{"formula": "Ru", "sg": "P63/mmc", "case": "cleavage through a sheet of Al on Ru sites in the (0001) plane, 15.79 Al per nm² or 1 per primitive cell of the plane, neutral cell, cut between atomic planes 2.13 Å apart", "xc": "RPBE on rescaled r2SCAN geometries", "remark": "the same calculation in r2SCAN missed its lab check", "segregation energy per Al atom from the bulk to the relaxed fracture surface (negative for an embrittler) [eV]": -0.17, "relative change in relaxed W_sep vs. the pure crystal [%]": -8.7}
{"formula": "CoSi2", "sg": "Fm-3m", "case": "cleavage through a sheet of Al on Co sites in the (111) plane, fluorite-type structure, 2.05 Al per nm² or 1 per 4 primitive cells of the plane, neutral cell, cut between atomic planes 1.53 Å apart, with Si outermost on both sides", "xc": "r2SCAN+rVV10 on r2SCAN geometries", "remark": "not checked against measurements", "segregation energy per Al atom from the bulk to the relaxed fracture surface (negative for an embrittler) [eV]": -1.27, "relative change in relaxed W_sep vs. the pure crystal [%]": -10.9, "energy per unit cross-sectional area to cleave into two relaxed surfaces [J m⁻²]": 3.42}